{"formula": "rhombohedral FOY", "case": "Gd atom occupying an Y lattice site (Gd_Y)", "xc": "r²SCAN", "unpaired electrons outside 4f shells (charge 0)": 0.0, "unpaired electrons outside 4f shells (charge -1)": 1, "unpaired electrons outside 4f shells (charge -2)": 0.0}
{"formula": "Dy2O3", "sg": "Ia-3, cubic", "case": "Ti atom occupying a Dy lattice site (Ti_Dy), 8a site, CN = 6 (O), d_avg = 2.28 Å", "xc": "r²SCAN", "remark": "the spin is unsure", "unpaired electrons outside 4f shells (charge +1)": 0.0, "unpaired electrons outside 4f shells (charge 0)": 1, "unpaired electrons outside 4f shells (charge -1)": 2}